With r2SCAN, we obtain for Fe₉Ti₂Y (R-3m, rhombohedral) (remark: metallic, and in good metals electrons carry most of the heat) a Pugh's ratio B/G of 1.65, a longitudinal speed of sound of 6.10 km s⁻¹, a transverse speed of sound of 3.53 km s⁻¹, an average acoustic velocity of 3.92 km s⁻¹, a Debye temperature of 485 K and a κL,min of 1.3 W/(m K). Calculations on Fe2Ni3Ir5 (C2/m) with r2SCAN (remark: metallic, and in good metals electrons carry most of the heat) yield a Pugh's ratio B/G of 2.02, a longitudinal speed of sound of 5.28 km s⁻¹, a transverse speed of sound of 2.89 km s⁻¹, an average acoustic velocity of 3.22 km s⁻¹, a Debye temperature of 410 K and a κL,min of 1.1 W/(m K). Calculations on CoIrLa (C2/m, monoclinic) with r2SCAN (remark: metallic, and in good metals electrons carry most of the heat) yield a Pugh's ratio B/G of 3.35, a longitudinal speed of sound of 3.89 km s⁻¹, a transverse speed of sound of 1.80 km s⁻¹, an average acoustic velocity of 2.02 km s⁻¹, a Debye temperature of 229 K and a κL,min of 0.60 W/(m K). Calculations on VMnNi6 (P4/mmm) with r2SCAN (remark: metallic, and in good metals electrons carry most of the heat) yield a Pugh's ratio B/G of 2.01, a longitudinal speed of sound of 6.34 km s⁻¹, a transverse speed of sound of 3.47 km s⁻¹, an average acoustic velocity of 3.87 km s⁻¹, a Debye temperature of 518 K and a κL,min of 1.5 W/(m K). With r2SCAN, we obtain for LiBaB3S6 (Cc) a Pugh's ratio B/G of 2.25, a longitudinal speed of sound of 3.82 km s⁻¹, a transverse speed of sound of 2.02 km s⁻¹, an average acoustic velocity of 2.26 km s⁻¹, a Debye temperature of 238 K and a κL,min of 0.55 W/(m K). With r2SCAN, we obtain for Co₄La₈Sr (I4/m, tetragonal) (remark: metallic, and in good metals electrons carry most of the heat) a Pugh's ratio B/G of 3.71, a longitudinal speed of sound of 2.61 km s⁻¹, a transverse speed of sound of 1.16 km s⁻¹, an average acoustic velocity of 1.31 km s⁻¹, a Debye temperature of 123 K and a κL,min of 0.27 W/(m K). With r²SCAN+rVV10, we obtain for SrAg2SnSeS3 (P1) a Pugh's ratio B/G of 2.82, a longitudinal speed of sound of 3.56 km s⁻¹, a transverse speed of sound of 1.74 km s⁻¹, an average acoustic velocity of 1.96 km s⁻¹, a Debye temperature of 202 K and a κL,min of 0.47 W/(m K).